Computed values

- WMoS4 in R3m, neutral Li interstitial, 24-atom cell, from the pure elements: MACE-MPA-0+D3(BJ) (machine-learned potential) E_form -1.61 eV
- In3P2As in P-3m1, neutral In vacancy (next to 3 As and 3 P), 24-atom cell, from the pure elements: PET-MAD-S 1.6 (machine-learned potential) E_form 2.49 eV
- PbGeC2 in P3m1, neutral Ge vacancy (site 2 of 2), 32-atom cell, from the pure elements: DFT (r2SCAN) (remark: doubtful: it includes the strain energy of another functional's geometry) E_form 5.87 eV
- Tl2Ga2SeTe3 in Fmm2, neutral vacancy on the Se sublattice, 32-atom cell, μi = μi(pure element): PET-MAD-S 1.6 (machine-learned potential) E_form 2.63 eV
- AuSb2GaTe5 in P3m1, neutral Au vacancy, 36-atom cell, from the pure elements: rVV10 E_form 0.31 eV
- HfZr2N3 in P2/m, neutral vacancy on the Zr sublattice (site 2 of 3), 24-atom cell, μi = μi(pure element): PET-OMat-S (machine-learned potential) E_form 2.42 eV
- MgCuSn in F-43m, neutral Mg-on-Sn antisite, 24-atom cell, from the pure elements: PET-OMAD-S (machine-learned potential) E_form 0.89 eV
- NbSi2 (niobium disilicide) in P3_212, neutral Nb antisite on the Si site, Nb-rich case, periodic cell with 27 atoms: RPBE (remark: doubtful: it includes the strain energy of another functional's geometry) E_form 1.42 eV
- TiPN3 in Amm2, neutral N vacancy (next to 1 P), 30-atom cell, from the pure elements: MACE-MPA-0 (machine-learned potential) E_form 1.83 eV
- ordered BaI0.25Cl1.75 in Pm, neutral vacancy on the Cl sublattice (site 6 of 7), 24-atom cell, μi = μi(pure element): PBEsol+D3(BJ) (remark: doubtful: it includes the strain energy of another functional's geometry) E_form 5.29 eV
- MgHf2Zr in Pmm2, neutral Zr antisite on the Hf site (site 3 of 4), 24-atom cell, μi = μi(pure element): DFT-PBEsol E_form -0.01 eV
- InGa2P3 in P6_3mc, neutral vacancy on the Ga sublattice (site 1 of 2), 36-atom cell, μi = μi(pure element): DFT-PBEsol E_form 4.07 eV